DFT results

Within PBEsol, the (10-10) facet of Ti6BP2 in P-62m (film thickness 5.6 Å) is found to have an electronic DOS in a window of about ±0.2 eV centered on the Fermi energy of 1.392 states/eV per atom.
Within PBEsol, the (010) facet of FeGaGe in Fddd (film thickness 8.5 Å) is found to have an electronic DOS in a window of about ±0.2 eV centered on the Fermi energy of 0.678 states/eV per atom, a near-EF spin polarization of -33.05 % and a largest single-site spin moment (m_max) of 1.560 μB.
The (100) facet of CaPtGeSi2 in I4mm (film thickness 12.8 Å) was studied in MGGAC, where its electronic DOS in a window of about ±0.2 eV centered on the Fermi energy equals 0.310 states/eV per atom.
The (110) facet of CuPtSb in F-43m (film thickness 10.7 Å) was studied in AM05, where its electronic DOS in a window of about ±0.2 eV centered on the Fermi energy equals 0.529 states/eV per atom.
The (001) facet of ScIrO4 in P2_1/c (film thickness 10.6 Å) was studied in r²SCAN, where its electronic DOS in a window of about ±0.2 eV centered on the Fermi energy equals 0.575 states/eV per atom.
Within HSE12s, the (110) facet of PdAuSn in I4mm (film thickness 7.5 Å) is found to have an electronic DOS in a window of about ±0.2 eV centered on the Fermi energy of 0.344 states/eV per atom.
Within r2SCAN+SOC, the (101) facet of NaPoSe2 in I4_1/amd (film thickness 10.7 Å) is found to have an electronic DOS in a window of about ±0.2 eV centered on the Fermi energy of 0.202 states/eV per atom.
Within LDA+SOC, the (100) surface of Np in P4/nmm (11.4 Å film) is found to have an electronic DOS in a window of about ±0.2 eV centered on the Fermi energy of 3.106 states/eV per atom.
Within HISS, a (10-10) slab of MgZrAl (around 14 Å in thickness, indices relative to the ordered structure's axes, outermost Al exchanged for In) (remark: doubtful: the average over energy may be far from the value at the Fermi level itself, and can even change the other way) is found to have an electronic DOS in a window of about ±0.2 eV centered on the Fermi energy of 0.564 states/eV per atom.
The (110) facet of Heusler ScCu2Al (film thickness 6.5 Å) was studied in SOGGA, where its electronic DOS in a window of about ±0.2 eV centered on the Fermi energy equals 0.572 states/eV per atom.
The (100) facet of TaAs2 in I4/mmm (film thickness 10.2 Å) was studied in r2SCAN+SOC, where its electronic DOS in a window of about ±0.2 eV centered on the Fermi energy equals 0.637 states/eV per atom.
Within v2-sregTM, the (100) facet of V5Sn in Cmmm (film thickness 4.3 Å) is found to have an electronic DOS in a window of about ±0.2 eV centered on the Fermi energy of 1.126 states/eV per atom.
The (110) facet of MoPt2Ag in P4/mmm (film thickness 7.9 Å) was studied in r²SCAN, where its electronic DOS in a window of about ±0.2 eV centered on the Fermi energy equals 0.674 states/eV per atom.
Within SG4, ThAsS in P4/nmm is found to have an electronic DOS in a window of about ±0.2 eV centered on the Fermi energy of 0.340 states/eV per atom.
Within OFR2, CuGePSe in R3m is found to have an electronic DOS in a window of about ±0.2 eV centered on the Fermi energy of 0.160 states/eV per atom and a mean Fermi speed of 3.878 10⁵ m/s.
Within r²SCAN, Nb5Mo4 in P-3m1 is found to have an electronic DOS in a window of about ±0.2 eV centered on the Fermi energy of 0.622 states/eV per atom.
Within r²SCAN, the (100) facet of MoPtNi2 in I4/mmm (film thickness 3.7 Å) is found to have an electronic DOS in a window of about ±0.2 eV centered on the Fermi energy of 1.409 states/eV per atom.
A (100) slab of CaPdAuGa2 (around 8 Å in thickness, indices relative to the ordered structure's axes, outermost Au exchanged for Cu) was studied in HSE06, where its electronic DOS in a window of about ±0.2 eV centered on the Fermi energy equals 0.454 states/eV per atom.
The (100) facet of Fe2Pd8Ag in C2/m (film thickness 6.6 Å) was studied in PBEsol, where its electronic DOS in a window of about ±0.2 eV centered on the Fermi energy equals 0.759 states/eV per atom and its near-EF spin polarization equals -31.72 %.
Within vdW-DF-cx, the (100) facet of Ni3GeSe4 in I-42m (film thickness 5.4 Å) is found to have an electronic DOS in a window of about ±0.2 eV centered on the Fermi energy of 0.711 states/eV per atom.
Hf5Pd3 in P4/mmm was studied in MVS, where its electronic DOS in a window of about ±0.2 eV centered on the Fermi energy equals 0.713 states/eV per atom.
The (101) surface of Ag2Cu3 in I4/mmm (8.2 Å film) was studied in PBEsol, where its electronic DOS in a window of about ±0.2 eV centered on the Fermi energy equals 0.349 states/eV per atom.
The (11-20) facet of BaIr in P6_3/mmc (film thickness 5.3 Å) was studied in r2SCAN+SOC (remark: doubtful), where its electronic DOS in a window of about ±0.2 eV centered on the Fermi energy equals 0.605 states/eV per atom.
Within HISS, Ni3Ge4 in C2/m is found to have an electronic DOS in a window of about ±0.2 eV centered on the Fermi energy of 0.279 states/eV per atom.